Crystal & Symmetry & Method & Result \\
\hline
triclinic C$_{18}$H$_{24}$N$_{4}$O$_{8}$S$_{2}$ & P-1, #2 & HSE06 & calculated least direct gap 4.09 eV; calculated band gap with spin-orbit coupling 4.06 eV \\
monoclinic Sc$_{8}$IrAu$_{2}$ & C2/m, #12 & r2SCAN & resistivity times mean free path along worst axis 72.9 ×10⁻¹⁶ Ω m²; spin polarisation of current 68 % \\